First-principles data

According to r²SCAN, an Ir-on-Al substitution (Ir_Al) in hexagonal vanadium aluminium carbide (V2AlC) in P6_3/mmc has a magnetic moment of Ir of 0 μB, a relaxation volume of 0.9 Å³, a shortest Ir-V distance of 2.74 Å and a shortest Ir-Al distance of 2.78 Å.